Computed values

Compound  Case  Theory  Remark  Result
AlH(CH3)Cl* → AlH(CH3)* + Cl* on the Al-terminated Ni2Al3(10-11) surface  -  rev-vdW-DF2  this method puts whole depositions too far uphill  reaction energy (each species adsorbed separately) -0.08 eV
the reaction Al(C2H5)2(Cp)* → Al(C2H5)(Cp)* + C2H5* on Al/Cu-terminated θ-CuAl2(101)  -  rev-vdW-DF2  this method puts whole depositions too far uphill  reaction energy (each species adsorbed separately) -0.15 eV
the reaction HCl* → Cl* + H* on Ni/Si-terminated NiSi(111) precovered with 6.9 Cl per nm²  1.16 nm² cell  rev-vdW-DF2  not checked against measurements; the layer rearranges into a higher form than its reference, and a lower one may exist  reaction energy (each species adsorbed separately) -0.42 eV
amorphous SiO2 with 4.1 OH per nm²  reaction O-H* + O-SnMe(NMe2)2* → (O)2SnMe(NMe2)* + HNMe2 (later ligand exchange; following O-H* + SnMe(NMe2)3 → O-SnMe(NMe2)2* + HNMe2; the grafted Sn is bonded to one O of the surface), 1.45 nm² cell  HSE06-D3(BJ)//r2SCAN+rVV10  not checked against measurements; one patch of a glass that a learned potential made  reaction energy (to the separated products) 0.63 eV; reaction energy (to the separated products, at the best site found) 0.49 eV; reaction energy (to the adsorbed products, before desorption) -0.32 eV; desorption energy of the gaseous product 0.95 eV
F-terminated Si0.5Ge0.5(100)-(2×1) with one F per dimer atom  etch step (*Ge)(*GeF)(*Si)SiF + H(g) → (*Ge)(*GeF)SiHF + *Si• (H• breaking the Si-Si back bond), at a site with one Si that starts bonded to F at 1.59, Si at 2.35, Ge at 2.39 and Ge at 2.47 Å, whose 2.35 Å bond breaks, 1.22 nm² cell  HSE06-D3(BJ)//r2SCAN+rVV10  not checked against measurements; one random arrangement of the alloy  reaction energy (from the separated reactants to the product) -1.05 eV; reaction energy (from the separated reactants to the product, at the best site found) -1.10 eV
decomposition of surface-bound CH2CHCH to surface-bound CHCHCH and hydrogen adatom on Pt(111)  -  optB88-vdW//rev-vdW-DF2  not checked against measurements  reaction energy (each species adsorbed separately) 0.26 eV
elementary step CCHCHCHCHC* + O* → CCHCHCHCC* + OH* on Ir(100)  -  r2SCAN+rVV10//rev-vdW-DF2  not checked against measurements  reaction energy (each species adsorbed separately) -0.50 eV
bond cleavage in adsorbed CH3Br yielding CH3* + Br* on the Mo/Si termination of tetragonal MoSi2(110)  -  RPBE//rev-vdW-DF2  not checked against measurements  reaction energy (each species adsorbed separately) -0.95 eV
decomposition of chemisorbed or physisorbed CH3CH(CH2)N to surface-bound CH3CH(CH)N and H on Co/Si-terminated CoSi2(110)  -  optB88-vdW//rev-vdW-DF2  not checked against measurements  reaction energy (each species adsorbed separately) 0.02 eV
hexagonal La2O3(0001) hydroxylated to 10.0 OH/nm²  reaction O-H* + ZrCl4 → O-ZrCl3* + HCl (first ligand exchange), 1.20 nm² surface cell  rev-vdW-DF2//r2SCAN+rVV10  not checked against measurements  reaction energy (from the separated reactants to the separated products) -2.24 eV; reaction energy (from the separated reactants to the separated products, at the best site found) -2.41 eV; reaction energy (from the separated reactants to the adsorbed products, before desorption) -2.85 eV; desorption energy of the gaseous product 0.61 eV
reaction AlH(Me-amd)* → AlH* + Me-amd* on Al-terminated NiAl(100)  Me-amd: N,N'-dimethylacetamidinate  optB88-vdW//rev-vdW-DF2  this method puts whole depositions too far uphill  reaction energy (each species adsorbed separately) -0.24 eV
splitting of surface-bound SiH2I2 into adsorbed SiH2I and one iodine adatom on the silicon-terminated (111) face of C54-structure TiSi2 precovered with 8.8 extra silicon atoms per square nanometer  surface cell area 1.36 nm²  r2SCAN+rVV10//rev-vdW-DF2  not checked against measurements  reaction energy (each species adsorbed separately) -0.78 eV
hydrogenated amorphous silicon carbide (SiC:H) with 42% H (modelled as Si40C44H60)  reaction Si-Si + H2S → Si-SH + H-Si of one molecule with one Si-Si bond, at one 2.39 Å bond picked for a low product, with the attacked Si bonded to 2 C and 2 Si, and the leaving Si to 1 H, 2 C and 1 Si at angles of 98°, 116° and 116° to the bond  PBE0-D3(BJ) on r2SCAN+rVV10 geometries  the same calculation in r2SCAN+rVV10 missed its lab check on reaction energies; the glass is a bond-switching model  reaction energy (from the free gas and the empty glass, negative if favourable) -0.13 eV
Rh(cyclo-C(CH2)CHCHCHCH)* → Rh* + cyclo-C(CH2)CHCHCHCH* on Rh(100)  -  rev-vdW-DF2  this method puts whole depositions too far uphill; an adsorbate's ring lies on the surface, and has nearly left its metal  reaction energy (each species adsorbed separately) -0.04 eV
HI(ads) → H(ads) + I(ads) on NbSi2(10-12) (Si termination) with 5.2 I nm⁻² preadsorbed  surface cell area 1.53 nm²  RPBE//rev-vdW-DF2  not checked against measurements  reaction energy (each species adsorbed separately) -1.09 eV
HfNI* → HfI* + N* on the Hf/N-terminated HfN(100) surface  -  optB88-vdW//rev-vdW-DF2  this method puts whole depositions too far uphill  reaction energy (each species adsorbed separately) 2.82 eV
reaction Al(C2H5)2(dmap)* → Al(C2H5)2* + dmap* on Al/Cu-terminated η2-CuAl(001) (axes b < c < a)  dmap: 1-dimethylamino-2-propoxide  RPBE//rev-vdW-DF2  this method puts whole depositions too far uphill  reaction energy (each species adsorbed separately) 0.14 eV
anatase TiO2(001) ALD starting surface with 4.7 terminal hydroxyls (OH) per nm²  reaction O-H* + SiH(NMe2)3 → O-SiH(NMe2)2* + HNMe2 (first ligand exchange), 1.28 nm² surface cell  RPBE//r2SCAN+rVV10  not checked against measurements  reaction energy (from the separated reactants to the separated products) -0.51 eV; reaction energy (from the separated reactants to the separated products, at the best site found) -0.55 eV; reaction energy (from the separated reactants to the adsorbed products, before desorption) 0.20 eV; desorption energy of the gaseous product -0.70 eV
hydroxyl-covered α-Al2O3(0001) surface bearing 15.3 bridging OH groups nm⁻²  reaction O-H* + O-SiCl3* → (O)2SiCl2* + HCl (later ligand exchange; following O-H* + SiCl4 → O-SiCl3* + HCl; the grafted Si is bonded to one O of the surface), 1.37 nm² surface cell  rev-vdW-DF2//r2SCAN+rVV10  not checked against measurements  reaction energy (to the separated products, at the best site found) 0.42 eV
Al(C2H5)3F* + RuF4* -> Al(C2H5)2F* + Ru(C2H5)F4* on Al/Ru-terminated RuAl (110)  -  RPBE//rev-vdW-DF2  this method puts whole depositions too far uphill; a bond is so stretched that an adsorbate may be little more than its pieces  reaction energy (each species adsorbed separately) -0.64 eV
Ge(111) surface covered with adsorbed hydrogen  reaction GeCl4(g) + H* → GeCl3* + HCl(g) (exchange with a surface group; the two bonds swap partners) at a surface Ge atom, 1.25 nm² surface cell  rev-vdW-DF2//r2SCAN+rVV10  not checked against measurements  reaction energy (from the separated reactants to the separated products) -0.49 eV
SiF3N(CH3)2* → N(CH3)2* + SiF3* step on the Si-terminated ZrSi2(021) slab (bulk axes ordered c < a < b)  -  optB88-vdW//rev-vdW-DF2  not checked against measurements  reaction energy (each species adsorbed separately) -1.08 eV
amorphous GeSe2  reaction Se-Se + HCl → Se-Cl + H-Se of one molecule with one Se-Se bond, at one 2.4 Å bond picked for a low transition state, with the attacked Se bonded to 1 Ge and 1 Se, and the leaving Se to 1 Ge and 1 Se at an angle of 94° to the bond  r2SCAN+rVV10  this method missed its lab check on reaction energies; a learned potential made the glass  reaction energy (from the free gas and the empty glass, negative if favourable) 0.73 eV
reaction Ti(CH3)2(Cp)* → Ti(CH3)(Cp)* + CH3* on Si-terminated TiSi(210) (axes b < c < a)  -  RPBE//rev-vdW-DF2  this method puts whole depositions too far uphill  reaction energy (each species adsorbed separately) -0.25 eV
the reaction cyclo[C(CH3)(SiCl)CHCHCHCH]* → (MeCp)* + SiCl* on Si-terminated HfSi(210) (axes b < c < a)  -  RPBE//rev-vdW-DF2  not checked against measurements  reaction energy (each species adsorbed separately) -0.31 eV
reaction Al(CH3)2* → Al(CH3)* + CH3* on Al/Rh-terminated RhAl(110) precovered with 8.9 C per nm²  surface cell area 1.01 nm²  rev-vdW-DF2  this method puts whole depositions too far uphill; the surface itself rearranges; the layer rearranges into a lower form than its reference; the layer has a lower arrangement that the search missed; may include a further rebuilding of the surface; the layer is metastable  reaction energy (each species adsorbed separately) -0.47 eV
non-crystalline SnO2  reaction Sn-O + HCl → Sn-Cl + H-O of one molecule with one Sn-O bond, single typical site: bond length 2.07 Å, Sn under attack with 5 O neighbors, departing O with 3 Sn neighbors and angles to the bond of 113° and 128°  r2SCAN on r2SCAN+rVV10 geometries  the same calculation in r2SCAN+rVV10 missed its lab check on reaction energies; a learned potential made the glass; other bonds change too; the search is unsure in glasses with a metal; the molecule falls apart with no barrier; the attacked bond doesn't fully break; includes a lasting rearrangement of the glass  reaction energy (from the free gas and the empty glass, negative if favourable) 2.83 eV
amorphous Si3N4 with 4.3 NH2 and 4.3 NH per nm²  etch step (*N)2SiF2 + HF(g) + HF(g) → (*N)SiF3 + *NH + HF(g) (HF breaking the Si-N back bond, with a second HF as the proton's relay; once the site has reacted with 1 HF), at the Si that starts bonded to F at 1.59, F at 1.60, N at 1.71 and N at 1.73 Å, whose 1.71 Å bond breaks, 1.16 nm² cell  r2SCAN+rVV10  not checked against measurements; one patch of a glass that a learned potential made; one site of one small amorphous model; the surface is metastable, as it has a lower form  reaction energy (from the separated reactants to the separated products, at the best site found) -1.49 eV
Si42C10O64 model of amorphous silicon oxycarbide containing 9 at.% carbon and no hydrogen  reaction Si-C + HBr → Si-Br + H-C of one molecule with one Si-C bond, scissile bond 1.88 Å, one site picked for a low-lying TS, Si reaction center bound to 2 O and 2 C, departing C bound to 4 Si at 87°, 109° and 139° from the scissile bond  r2SCAN on r2SCAN+rVV10 geometries  the same calculation in r2SCAN+rVV10 missed its lab check on reaction energies; the glass is a bond-switching model  reaction energy (from the free gas and the empty glass, negative if favourable) 1.31 eV
cleavage of CH3CH2OH* into CH3CHOH* and H* on the (0001) face of ruthenium predosed with 1.9 chd per square nanometre  1.59 nm² cell, chd: 1,3-cyclohexadiene  optB88-vdW//rev-vdW-DF2  not checked against measurements  reaction energy (each species adsorbed separately) -0.07 eV
the reaction SiCl4* → SiCl3* + Cl* on Ni(111)  -  r2SCAN+rVV10//rev-vdW-DF2  not checked against measurements  reaction energy (each species adsorbed separately) -1.86 eV
GaF3(01-12) at its fivefold site  ligand transfer F* + SiCl3(CH3) → Cl* + SiFCl2(CH3), which hands Cl to a top Ga atom (originally bonded to 5 F), 2.01 nm² cell  r2SCAN+rVV10  not checked against measurements; the ligand ends on another atom  reaction energy (from the separated reactants to the separated products) -0.73 eV; desorption energy of the gaseous product 0.74 eV